Computed values

With optB88-vdW//r2SCAN+rVV10, we obtain for the reaction OH* + FC6H4NH2 → C6H5FN* + H2O on a-SiO2 (4.1 OH/nm²) (1.45 nm² cell) (remark: r2SCAN+rVV10 missed its lab check on barriers; one patch of a glass that a learned potential made; the slab has a lower form) an ETS − EIS, with the adsorbed state as initial state (IS) of 1.69 eV and a transition-state energy relative to the separated reactants of 0.35 eV.
With r2SCAN+rVV10, we obtain for the reaction Si-H* + SiH2I2 → Si-SiH2I* + HI (ligand exchange on a hydrogen-ended surface) on 2×1-reconstructed Si(100) with each dimer atom terminated by one H (1.18 nm² cell) (remark: not checked against measurements) a surface reaction barrier from the adsorbed reactant, E_act of 1.55 eV, a transition-state energy relative to the separated reactants of 1.18 eV, an Ea,rev (from adsorbed products) of 0.95 eV and an overall energy barrier including desorption (largest rise from any state to a later one) of 1.55 eV.